Computed values

Q: What does DD-PBE0 give for a single Cl-for-O substitution in an amorphous oxide with cation composition In:Ga:Zn = 10:1:1 (at an O site with original In–O bond lengths of 2.15, 2.15, 2.21 and 2.21 Å) (remark: a learned potential made the glass; not checked against measurements; one site in one model)?
A: The V_O filling energy per ½Cl₂ (charge 0 vacant, +1 occupied, εF at the CBM, negative if energy is released) is -0.79 eV and the V_O filling energy per ½Cl₂ (charge +2 vacant, +1 occupied, εF at the CBM, negative if energy is released) is -1.69 eV.

Q: What does scalar-relativistic PBE0 give for an isolated Tc⁰–In⁰ atom pair (lowest state found, referenced to the free atoms) (remark: not checked against measurements)?
A: The interaction potential at an internuclear distance of 0.35 Å is 8331.7 eV, the interaction potential at an internuclear distance of 0.4 Å is 5710.0 eV, the interaction potential at an internuclear distance of 0.45 Å is 4083.2 eV, the interaction potential at an internuclear distance of 0.5 Å is 3024.8 eV, the interaction potential at an internuclear distance of 0.6 Å is 1733.5 eV and the interaction potential at an internuclear distance of 0.7 Å is 1003.6 eV.

Q: What does ωB97M-V without VV10//ωB97X-D3(BJ) give for gaseous SiH2(NMe2)2 (name: bis(dimethylamino)silane) (remark: not checked against measurements)?
A: The average static electronic dipole polarizability is 14.3 Å³.

Q: What does PBE0-D3(BJ)//ωB97X-D3(BJ) give for the gas-phase dissociative electron attachment e⁻ + SiMe(NC4H8) → Si(NC4H8) + CH3⁻ (ligand: pyrrolidino) (remark: not checked against measurements)?
A: The thermodynamic threshold (T = 0 K) is 3.07 eV.

Task: estimate the ωB97X-D3(BJ) result for gaseous Hf(NEtMe)2 (name: bis(ethylmethylamido)hafnium).
Answer: Hirshfeld charge of the hafnium atom 0.31 e and Hirshfeld charge on each ethylmethylamido ligand -0.16 e

Q: What does hybrid DFT (HSE06) give for Au on Ga's site in InGaZnO4 (P2/m) (Ga and Zn ordered in rows, charge +1, spin 1/2, about Cs symmetry, nucleus: Ga with 5 O at 1.89 to 2.10 Å, 2.1 Å from the atom with the most spin) (remark: the isotropic part lacks core polarization)?
A: The Fermi contact term for ⁶⁹Ga is -42.8 MHz and the ⁶⁹Ga anisotropic hyperfine parameter b (A∥ = a + 2b) is -0.37 MHz.

Task: estimate the DFT (r2SCAN) result for Al at an interstitial site in cubic Y₂O₃.
Answer: d_min(Al–O), q = +3 1.75 Å

Q: What does hybrid DFT (HSE06) give for a Si atom (bonded to 4 O at 1.60 to 1.65 Å; 3.5 Å from the defect's centre; 4.3 Å into the amorphous SiO2 from the interface) at interstitial H (charge +1; 6.7 Å into the amorphous SiO2 from the interface) in a stack of HfO₂ (monoclinic, (001) orientation) on SiO₂ (amorphous) (remark: one small model of the interface)?
A: The ground-state IAO charge of Si is 1.85 e.

Task: estimate the r²SCAN on HSE06 geometries result for Al substituting for Zr in monoclinic ZrO₂ (charge +1, spin 1, about C1 symmetry, nucleus: Al with 6 O at 1.85 to 2.10 Å, part of the defect, 2.1 Å from the atom with the most spin) (remark: a lower, rearranged state exists).
Answer: aluminum-27 nuclear quadrupole coupling eQV_zz/h 5.74 MHz and net unpaired spin inside the atomic Voronoi polyhedron -0.010 electrons

Task: estimate the DFT (PBEsol) result for wurtzite Ga0.75Sc0.25N with B on 16.7% of the cation sites (stress-free, one quasi-random Ga28Sc12B8N48 cell) (remark: the same calculation in r2SCAN+rVV10 missed its lab check).
Answer: ε∞,⊥ 6.39 and ion-clamped dielectric constant parallel to c 6.57

Task: estimate the PBEsol ΔSCF on r²SCAN+rVV10 geometries result for an O atom (bonded to 3 Co of the surface; one of 2 alike) of reacted O2 (split into 2 × O (on Co)) on uncovered (0001) face of cobalt (coverage = 1.19/nm2) (remark: other products may be lower).
Answer: O 1s core-level binding energy relative to EF (calibrated against one experimental peak) 529.73 eV

Task: estimate the DFT (r2SCAN) result for glide on (110) with slip vector 1/2[1-10] in cubic BN (F-43m, No. 216) (remark: not checked against measurements).
Answer: unstable stacking fault energy γ_usf with relaxation only normal to the slip plane 8306 mJ/m², position of the unstable stacking fault as a fraction of the slip vector (normal relaxation only) 0.5 and τ_max (relaxed only along the normal) 115.64 GPa

Task: estimate the RPBE result for a Rh adatom on bare TiN(100) (remark: the same calculation in r2SCAN+rVV10 missed its lab check on metal adatoms; the program warned about an electronic state).
Answer: adatom adsorption energy, E_ads = E(slab+atom) − E(slab) − E(atom) -3.226 eV

Task: estimate the optB88-vdW//rev-vdW-DF2 result for the dissociation of adsorbed C₂H₂ into adsorbed CHC and H on the Al/Ir-terminated IrAl(110) surface (remark: the same calculation in rev-vdW-DF2 missed its lab check).
Answer: forward barrier Ea,fwd, referenced to the adsorbed reactant 1.74 eV and ETS − E(gas-phase reactant) -0.86 eV

Q: What does rev-vdW-DF2 give for Rh(CH3C(O)CHC(CH2)O)(acac) adsorbed on Si-terminated MnP-type RhSi(011) (axes b < a < c) (acac: acetylacetonate) (remark: this method missed its lab check)?
A: The ΔEf [Rh(s), CH₄(g), H₂O(g), H₂(g) reference] is 8.75 eV.

Task: estimate the r²SCAN+rVV10 result for HF-adsorbed fluorinated rutile TiO₂(110) (rearranged, terminal + bridging F, 5.2 HF/nm²) (1.15 nm² surface cell) (remark: a rebuilt layer, which a real surface needn't reach; from a provisional projection; sensitive to the slab's thickness).
Answer: mean ICOHP in the unmodified structure for the back bonds to Ti that remain intact when surface O binds 2 added H and is lifted -3.54 eV and average ICOHP(O–Ti) after modification over the back bonds that remain intact for a lifted surface O bound to 2 added H -2.77 eV